Computed values

According to MACE-MPA-0 (machine-learned potential), Al3BN2P2 in P-4m2 has an isotropic shear modulus μ (Hill approximation) of 70.18 GPa, an E_VRH of 177.5 GPa, an elastic stiffness coefficient c11 of 215.9 GPa, an elastic stiffness coefficient c12 of 50.61 GPa, an elastic stiffness coefficient c13 of 100.4 GPa and an elastic stiffness coefficient c33 of 200.2 GPa.

According to r2SCAN meta-GGA, Ga3Al2AsSb4 in R3m has a lowest zone-center optical phonon frequency (negative if imaginary) of 35.65 cm⁻¹.